Computed values

Q: What does DFT-r2SCAN give for a Zn atom (bonded to 4 O; 3.42 Å from the defect) at an O vacancy (charge 0; the missing O was bonded to 1 Ga and 2 Zn; nearest metals Zn at 1.5 Å, Ga at 1.6 Å, Zn at 1.8 Å, Zn at 3.4 Å and In at 3.6 Å) in a-InGaZnO (In:Ga:Zn = 1:1:4) (remark: not checked against measurements; a learned potential made the glass; with the core hole its sign may differ)?
A: The ΔEB(Zn 1s, initial state) with respect to the pristine-film Zn average is -0.17 eV and the ΔEB(Zn 1s, initial state) with respect to the same site in the defect-free cell is -0.03 eV.

Q: What does transition-state theory on ωB97M-V//PBE0-D3(BJ) give for the gas-phase reaction Al(nPr)3 → AlH(nPr)2 + propene (remark: not checked against measurements)?
A: The log10 k∞ (s⁻¹) at 200 °C is 0.1, the log10 k∞ (s⁻¹) at 300 °C is 2.4 and the log10 k∞ (s⁻¹) at 400 °C is 4.1.

Task: estimate the HISS result for a Si dangling bond (backed by two Ge and one Si) with added S near the interface of HfO2/SiO2 on Si0.75Ge0.25(001) strained to Si (0.6 Å into the Si0.75Ge0.25 from interface 4, the lower (001) face of Si0.75Ge0.25 against SiO2) (remark: one site in one model; one charge is only metastable; a lower structure may be missing; the passivant also bonds to other atoms; the same calculation in HSE06 missed its lab check).
Answer: Fermi level position above the Si0.75Ge0.25 VBM where the stable charge state changes between +1 and -1 -0.01 eV and Fermi level position above the Si0.75Ge0.25 VBM where the stable charge state changes between 0 and -1 -0.38 eV

Task: estimate the PBEsol on r2SCAN+rVV10 geometries result for a shorted capacitor of polar (Pca21) Hf0.5Zr0.5O2 (111) between Ru(0001) electrodes (6 cation planes thick, ordered alloy, hcp Ru strained to fit the film, abrupt single-domain model, polarization counted from cubic fluorite, with 1/4 O added for each outermost cation at its top interface, polarized toward the top interface) (remark: not checked against measurements).
Answer: out-of-plane electric field in the film (negative when opposite to the polarization) 0.9 MV/cm

Q: What does RPBE//rev-vdW-DF2 give for the H-transfer step from adsorbed AlH3I to the Cu(111) surface, AlH3I* → AlH2I* + H* (remark: a bond is so stretched that an adsorbate may be little more than its pieces; the path may not begin at the reactant's pose; the saddle is mainly another motion than the bond's breaking)?
A: The barrier height from the adsorbed reactant to the transition state is 0.03 eV.

Q: What does DFT-r2SCAN give for interstitial H next to interstitial H in hexagonal La2O3 (P-3m1) (charge +2, on the O site with 4 La at 2.37 to 2.45 Å) (remark: such values missed their lab check)?
A: The ΔEB(O 1s) w.r.t. perfect bulk (initial-state approx., 1 atom, 0.3 Å from defect center) is 0.72 eV, the O 1s binding-energy shift from the defect-free crystal in the initial-state approximation (average of 2 atoms 2.6 Å from the defect center) is 1.67 eV, the ΔEB(O 1s) w.r.t. perfect bulk (initial-state approx., 1 atom, 3.2 Å from defect center) is 0.16 eV, the ΔEB(O 1s) w.r.t. perfect bulk (initial-state approx., 1 atom, 3.4 Å from defect center) is 0.37 eV, the ΔEB(O 1s) w.r.t. perfect bulk (initial-state approx., 1 atom, 3.6 Å from defect center) is 0.27 eV and the O 1s binding-energy shift from the defect-free crystal in the initial-state approximation (average of 2 atoms 3.7 Å from the defect center) is 0.34 eV.

Task: estimate the DFT-r2SCAN result for an O atom (bonded to 1 In and 2 Ga; 2.43 Å from the defect) at interstitial H (charge -1; as H on metal; nearest metals Zn at 1.5 Å, Ga at 2.1 Å, In at 3.3 Å, Zn at 3.4 Å and Ga at 3.5 Å) in a-InGaZnO (In:Ga:Zn = 1:2:1) (remark: such values missed their lab check; a learned potential made the glass; usually not the lowest form at this charge; includes a lasting rearrangement of the glass).
Answer: ¹⁷O QCC (C_Q) 5.68 MHz and asymmetry parameter η of the electric field gradient tensor 0.19

Q: What does LAK + Landauer transport give for Ta substituting for Al at the Σ3 (112)[1-10] symmetric tilt grain boundary in CsCl-type RuAl (1.15 solute atoms per nm²) (remark: the same calculation in r2SCAN missed its lab check on pure metals' clean boundaries; may not be converged)?
A: The increase in resistance-area product over the clean boundary is 0.027 fΩ m², the specific resistance is 0.724 fΩ m², the average probability of electron reflection is 49.7 % and the Landauer conductance per unit area is 0.6863 ×10¹⁵ S/m².

Task: estimate the binary-encounter-Bethe (BEB) theory on Hartree-Fock orbitals with an ωB97M-V threshold result for gaseous Ir(PH3) (name: (phosphine)iridium) (remark: not checked against measurements; Hartree-Fock's electronic state may differ from DFT's).
Answer: total ionisation cross section σ_ion for 50 eV electrons 11.9 Å², total ionisation cross section σ_ion for 70 eV electrons 12.1 Å², total ionisation cross section σ_ion for 100 eV electrons 11.4 Å², total ionisation cross section σ_ion for 200 eV electrons 8.82 Å², total ionisation cross section σ_ion for 500 eV electrons 5.09 Å² and total ionisation cross section σ_ion for 1000 eV electrons 3.06 Å²

Task: estimate the scalar-relativistic r2SCAN result for the K–K pair (neutral atoms, isolated) (lowest electronic state found, the interaction energy over the bare nuclei's repulsion) (remark: not checked against measurements).
Answer: screening function φ(0.5 Å) 0.0810, screening function φ(0.6 Å) 0.0596, screening function φ(0.7 Å) 0.0455, screening function φ(0.8 Å) 0.0336, screening function φ(0.9 Å) 0.0245 and screening function φ(1 Å) 0.0185

Task: estimate the optB88-vdW//r2SCAN+rVV10 result for tricarbonyl(1,3-cyclohexadiene)ruthenium adsorbed on a full inhibitor layer of pyridine (bound by pyridine → pyridine*; 2.5 per nm²) on bare Ru(0001) slab (1.57 nm² cell) (remark: not checked against measurements; it binds more strongly between the inhibitors).
Answer: molecular ΔE_ads (negative for binding) -0.78 eV

Q: What does rev-vdW-DF2 give for the reaction Ti(N(CH3)2)(Cp)* → Ti(Cp)* + N(CH3)2* on N/Ti-terminated TiN(100) (remark: this method puts whole depositions too far uphill)?
A: The reaction energy with each species adsorbed separately is 1.58 eV.

Task: estimate the DFT-r2SCAN result for a Zn atom (bonded to 4 O at 1.87 to 2.30 Å) in amorphous In-Zn oxide (In:Zn = 1:1) (defect-free, quenched sample 3) (remark: such values missed their lab check; a learned potential made the glass; the sign means little, as η is near 1).
Answer: ⁶⁷Zn quadrupole coupling constant (C_Q) 41.2 MHz and asymmetry parameter η of the electric field gradient tensor 0.91

Q: What does r2SCAN ΔSCF give for an O atom (bonded to 2 Hf at 1.99 to 2.11 Å and 1 Ti at 2.11 Å; 2.1 Å into the amorphous HfO2 from the electrode's outer plane) in a stack of amorphous HfO2 layer between (001)-oriented TiN electrodes (remark: atoms' shifts narrowly missed their lab check; one small model of the interface; the stack has a lower, rebuilt form; the shift's zero is unsure by a few tenths of an eV)?
A: The ΔBE(O 1s) vs. the mean in amorphous HfO2 at 3–5.5 Å from the metal is -0.67 eV.

Task: estimate the HSE06 ΔSCF on r2SCAN+rVV10 geometries result for a C atom (in C9H24HfN3; bonded to 3 H and N; one of 3 alike) of the adsorbed product of the step Hf(NEtMe)4 → Hf(NEtMe)3* + NEtMe* on bare wurtzite ZnO(10-10) (coverage 0.75 per nm²) (remark: not checked against measurements; the product may have lower forms).
Answer: C 1s core-level shift relative to C bonded to 3 H and one N in gas-phase Hf(NEtMe)4 0.06 eV

Task: estimate the ωB97M-V//ωB97X-D3(BJ) result for gaseous TiHF2⁺ (cation of: difluorohydridotitanium).
Answer: 2S+1 (ground state) 1